Simulation summary

TaMn2Al in #225 by PBEsol → volume 13.0 Å³ per atom
Zr4Rh4In3Ga in #44 by PET-MAD-S 1.6 (machine-learned potential) → volume 18.4 Å³ per atom
VFe2Pt9 in P4/mmm by PBEsol → volume 14.4 Å³ per atom
Ba4SrAu in #11 by r2SCAN → volume 54.2 Å³ per atom